Within scalar-relativistic LDA, the nitrogen–osmium neutral-atom pair in isolation (lowest electronic state found, classical scattering by the repulsive part of the potential, by centre-of-mass energy) (remark: not checked against measurements) is found to have a momentum transfer cross-section σ_mt at a collision energy of 100 eV of 2.57 Å², a momentum transfer cross-section σ_mt at a collision energy of 300 eV of 1.65 Å², a momentum transfer cross-section σ_mt at a collision energy of 1000 eV of 0.868 Å² and a momentum transfer cross-section σ_mt at a collision energy of 3000 eV of 0.417 Å².
Within DFT (r2SCAN), V_W-mediated Ti_W diffusion in bcc tungsten (path: the lowest for long-range travel) (remark: a rival form or path lies close; the same calculation in PBEsol missed its lab check) is found to have a lowest principal value of the migration dipole tensor, P_saddle − ⟨P_ground⟩ with the ground state averaged over its orientations (positive when it dilates the lattice) of -3.9 eV, an intermediate principal value of the saddle-point elastic dipole tensor relative to the orientation-averaged ground state (positive = expansive) of 5.1 eV and a max. principal value of the migration dipole tensor, transition state minus orientational average of the ground state (> 0 for expansion) of 5.8 eV.
HfCl4 on the fully Si–OH terminated Si(111) surface (coverage 0.87 per nm², intact) was studied in RPA+rSE@PBEsol//r2SCAN+rVV10 (remark: not checked against measurements; an idealized termination), where its energy of adsorption, negative when adsorption is favorable equals -1.29 eV.
an isolated pair of neutral F and Zn atoms (lowest electronic state found, relative to the separate atoms) was studied in scalar-relativistic Hartree-Fock (remark: not checked against measurements), where its pair potential V(r) at r = 1 Å equals 37.70 eV, its pair potential V(r) at r = 1.1 Å equals 21.02 eV, its pair potential V(r) at r = 1.2 Å equals 10.84 eV, its pair potential V(r) at r = 1.3 Å equals 4.792 eV, its pair potential V(r) at r = 1.4 Å equals 1.305 eV and its pair potential V(r) at r = 1.5 Å equals -0.617 eV.